| formula | symmetry | functional | result |
|---|---|---|---|
| CuKSe3 | C2/c, no. 15 | r²SCAN+rVV10 | N_3d(E_F) of Cu in states/(eV·Cu atom) 0.15; N_4p(E_F) of Se in states/(eV·Se atom) 0.26 |
| In2Pd8Fe | Immm, no. 71 | DFT (r2SCAN) | principal component of the electric field gradient at the iron site 3.12 ×10²¹ V/m²; asymmetry parameter of the electric field gradient at Fe 0.26; principal component of the electric field gradient at the indium site -5.83 ×10²¹ V/m²; asymmetry parameter of the electric field gradient at In 0.34; magnitude of C_Q(In) 109 MHz; highest In NQR frequency 18.0 MHz |
| RaSrBiAt | R3m | r²SCAN+rVV10 | principal component of the electric field gradient at the radium site 6.37 ×10²¹ V/m²; asymmetry parameter of the electric field gradient at Ra 0.00; principal component of the electric field gradient at the strontium site 3.68 ×10²¹ V/m²; asymmetry parameter of the electric field gradient at Sr 0.00; magnitude of C_Q(Sr) 27.1 MHz; highest Sr NQR frequency 4.52 MHz |
| In4KI5 | I4/m, no. 87 | r²SCAN+rVV10 | electron band mass 0.37 m₀ |
| ScRb5O4 | Pmmn, no. 59 | hybrid DFT (HSE06) | calculated minimum vertical gap between the valence and conduction bands 3.12 eV; calculated fundamental gap including spin–orbit effects 3.12 eV |
| Zn4Cu3Ru | P4/mmm, no. 123 | DFT (r2SCAN) | reflectivity (450 nm) 56 %; reflectivity (550 nm) 59 %; reflectivity (633 nm) 60 %; reflectivity (650 nm) 60 % |
| PtCrTi2N | P4/mmm, no. 123 | DFT (r2SCAN) | elastic modulus c11 405 GPa; elastic modulus c12 120 GPa; elastic modulus c13 103 GPa; elastic modulus c33 389 GPa; elastic modulus c44 106 GPa; elastic modulus c66 86.5 GPa |
| RhTlRbF6 | P312, no. 149 | DFT (r2SCAN) | splitting between the top valence band and the next same-spin band 0.00 eV |